Calculated properties

rhombohedral CuSbS$_{3}$ (R$\bar{3}$, no. 148) was studied in r2SCAN+rVV10, where its mean atomic volume equals 20.7 A^3/atom.